Crystal	Symmetry	System	Theory	Remark	Result
alpha-Gd2NCl3	-	T = 300 K	r2SCAN meta-GGA	-	κph ∥ a 1.2 W/m·K; lattice thermal conductivity along the b axis 1.4 W/m·K; lattice thermal conductivity along the c axis 2.9 W/m·K
monoclinic bismuth aluminum sulfide (BiAlS3)	P21/c	T = 300 K	r2SCAN+rVV10	-	κph ∥ a 1.8 W/m·K; lattice thermal conductivity along the b axis 2.4 W/m·K; lattice thermal conductivity along the c axis 1.2 W/m·K
orthorhombic sodium lithium aluminum phosphide (Na2LiAlP2)	Cmce	T = 300 K	r2SCAN meta-GGA	-	phonon thermal conductivity (κph) 3.6 W/m·K; lattice thermal conductivity κl in the absence of isotopic disorder 3.6 W/m·K; phonon thermal conductivity for a grain size of 100 nm 2.8 W/m·K; phononic thermal diffusivity 1.8 mm²/s; constant-volume heat capacity 1.94 MJ/(m³ K); heat-capacity-weighted anharmonic phonon linewidth as a percentage of frequency 1.7
trigonal CaGeIrO6	P-31c	T = 300 K	r2SCAN meta-GGA	-	κph ∥ a 12 W/m·K; lattice thermal conductivity along the b axis 12 W/m·K; lattice thermal conductivity along the c axis 4.1 W/m·K
Mg2TeS	I-42d	at 300 K	r2SCAN+rVV10	-	κph ∥ a 8.5 W/m·K; lattice thermal conductivity along the b axis 8.5 W/m·K; lattice thermal conductivity along the c axis 8.2 W/m·K
rhombohedral KScTeSe	R3m	T = 600 K	r2SCAN+rVV10	-	κph ∥ a 2.1 W/m·K; lattice thermal conductivity along the b axis 2.1 W/m·K; lattice thermal conductivity along the c axis 1.3 W/m·K
hexagonal LiCdBO3	-	T = 600 K	r2SCAN meta-GGA	-	κph ∥ a 2.2 W/m·K; lattice thermal conductivity along the b axis 2.2 W/m·K; lattice thermal conductivity along the c axis 5.5 W/m·K
monoclinic silver mercury chloride (AgHgCl4)	P21/c	T = 300 K	r2SCAN+rVV10	-	lattice thermal conductivity along the b axis 2.3 W/m·K
triclinic sodium titanium oxide (Na4TiO4)	P-1	T = 300 K	r2SCAN meta-GGA	-	phonon thermal conductivity (κph) 3.7 W/m·K; lattice thermal conductivity κl in the absence of isotopic disorder 3.7 W/m·K; phonon thermal conductivity for a grain size of 100 nm 2.9 W/m·K; phononic thermal diffusivity 1.5 mm²/s; constant-volume heat capacity 2.44 MJ/(m³ K); heat-capacity-weighted anharmonic phonon linewidth as a percentage of frequency 2.8
orthorhombic calcium chromium nitride (Ca3CrN3)	Cmcm	T = 300 K	r2SCAN meta-GGA	-	κph ∥ a 7.7 W/m·K; lattice thermal conductivity along the b axis 8.4 W/m·K; lattice thermal conductivity along the c axis 10 W/m·K
3R-CuGaO2	-	T = 600 K	r2SCAN meta-GGA	-	κph ∥ a 9.6 W/m·K; lattice thermal conductivity along the b axis 9.6 W/m·K; lattice thermal conductivity along the c axis 16 W/m·K
W2Te3Se	Pm	at 300 K	r2SCAN+rVV10	metallic, and in good metals electrons carry most of the heat; the lattice part leaves out scattering by electrons, so may be too high	κph ∥ a 14 W/m·K; lattice thermal conductivity along the b axis 9.3 W/m·K; lattice thermal conductivity along the c axis 0.87 W/m·K